theta-CuAl2, Rh replacing Al (RhAl) | RPBE (remark: not checked against measurements) | relaxation volume -5.2 Å³ | dE_f/dε for biaxial strain in the (001) plane, tension positive -33 meV/% | strain coefficient of the formation energy for uniaxial stress along [100], tension positive -10 meV/%
rearranged form of amorphous InGaZnO4 with OH, recoil ejection of Ga(OH) from the surface, kick along the outward normal to the group Ga(OH) as a whole, which has 3 Ga-O bonds to the surface and whose Ga lies 2.48 Å below the highest atom, 1.16 nm² cell at 0 K | r²SCAN molecular dynamics (remark: not checked against measurements; may be off, as the trajectory didn't conserve energy well; a learned potential made the glass; the threshold for a recoil of one of its atoms alone could be quite different) | threshold recoil energy (at which the Ga leaves as GaO(OH)) 16.2 eV
4H-SiC, H-H pair (H_i–H_i), 4H polytype, charge -1, spin 1/2, about C1 symmetry, nucleus: H with 3 Si at 1.90 to 1.97 Å and 3 C at 2.00 to 2.12 Å, part of the defect and with the most spin | r²SCAN on HSE06 geometries (remark: this charge is never the stable one) | isotropic hyperfine constant a of the ¹H nucleus 995 MHz | electron–nuclear dipolar coupling A_dip of ¹H (A∥ = A_iso + 2A_dip) -0.98 MHz | atomic spin population (Voronoi partitioning) 0.441 electrons
MgCp2 adsorbed on bare monoclinic ZrO2(-111), undissociated, 0.75 molecules/nm² | r²SCAN+rVV10 (remark: partly dissociated, with a bond stretched by over 18%) | shortest C_ads–Zr_surf bond distance 2.58 angstrom | shortest Mg_ads–O_surf bond distance 1.99 angstrom | largest Δr(Mg–C) upon adsorption 1.698 angstrom | largest C-C bond length change, adsorbed minus free molecule -0.032 angstrom | largest Δr(C–H) upon adsorption 0.012 angstrom
gaseous Al(NCO)2⁻, singlet, anion of: bis(isocyanato)aluminium | ωB97X-D3(BJ) | Al–N distance (center to ligand) 1.911 angstrom | angle between two Al–N bonds 95 deg
an isolated pair of neutral O and Mn atoms, lowest electronic state found, head-on collision, by centre-of-mass energy | scalar-relativistic ωB97M-V (remark: not checked against measurements) | r_min(E = 1 eV) 1.272 angstrom | r_min(E = 3 eV) 1.224 angstrom | r_min(E = 10 eV) 1.102 angstrom | r_min(E = 30 eV) 0.930 angstrom | r_min(E = 100 eV) 0.722 angstrom | r_min(E = 300 eV) 0.551 angstrom
amorphous ternary oxide containing indium and zinc in a mole ratio of 1 to 3, In atom (bonded to 5 O at 2.07 to 2.16 Å), no defects, quench #2 | LAK on r²SCAN geometries (remark: such values missed their lab check, which had only other elements; a learned potential made the glass) | nuclear quadrupole interaction constant C_Q(¹¹⁵In) 99 MHz
bare (100) face of TiN, (benzene)(1,3-cyclohexadiene)ruthenium adsorbed on a full inhibitor layer of acetic acid (bound by AcOH → C2H3O2* + ½ H2; 5.6 per nm²), less one molecule per cell,, in-plane cell area 1.78 nm², pressure of the gas 10 Pa | transition-state theory on optB88-vdW//r²SCAN+rVV10 (remark: not checked against measurements; its electronic state is in doubt; with estimated vibrations) | log10(equilibrium coverage) of the molecularly adsorbed species at 250 °C, as a fraction of sites and with reactions neglected -3.0
β-Si3N4(0001) with 6.0 NH2/nm² and 6.0 NH/nm², band of the bend of NH bonded to two Si (the 4th highest in wavenumber of 4 such; one mode per cell) at the reacting site after the step N-HfCl3* + NH3 → N-HfCl2(NH2)* + HCl (earlier: HfCl4 binds at N-H and loses Cl as HCl), A_cell = 1.5 nm² | rev-vdW-DF2 (remark: such values missed their lab check in r2SCAN+rVV10; the product may have lower forms; less sure, as it couples to atoms that were held) | harm. freq. 698 cm-1
alpha-quartz SiO2 [#154], N replacing O (NO), charge 0, spin 1/2, about C1 symmetry, nucleus: O with 2 Si at 1.61 Å, 2.69 Å from the atom with the most spin, the higher in isotropic coupling's size of 2 such | r²SCAN on HSE06 geometries (remark: in a test radical the isotropic part was over 25% off the all-electron value) | ¹⁷O isotropic hyperfine coupling constant -4.62 MHz | ¹⁷O anisotropic hfi parameter (A∥ − a)/2 -7.30 MHz
adsorbate-free 2×1-reconstructed Si(001) surface in a 4-dimer simulation cell, reaction SiHCl3(g) → SiHCl2* + Cl* (dissociative adsorption; the two halves go to the two atoms of one dimer) at whichever two nearby dimer atoms give the lowest path (bare Si and bare Si), lateral cell area of 1.18 nm² | HSE06-D3(BJ)//r²SCAN+rVV10 (remark: r2SCAN+rVV10 missed its lab check on barriers) | transition-state energy relative to the adsorbed state 0.10 eV | E_TS − E(separated reactants) -0.44 eV | backward reaction barrier 2.22 eV | max(E_j − E_i) over all states i and later states j of the reaction path 0.10 eV
corundum (Al2O3), Pt replacing Al (PtAl) | HSE06 hybrid DFT | closest platinum–oxygen distance, charge state +2 1.90 angstrom | displacement of Pt from the lattice site in charge state +2 0.09 angstrom | closest platinum–oxygen distance, charge state +1 1.98 angstrom | displacement of Pt from the lattice site in charge state +1 0.09 angstrom | closest platinum–oxygen distance, charge state 0 1.99 angstrom | displacement of Pt from the lattice site in charge state 0 0.03 angstrom